First-principles data

Calculations on Cu₅Au (P4/mmm, No. 123) with SG4 yield a DOS near E_F (about ±0.2 eV) of 0.277 states/eV per atom.
With HSE12, we obtain for CdZn₂BeSeTe₃ (Pm, No. 6) a calculated lowest direct bandgap of 2.062 eV.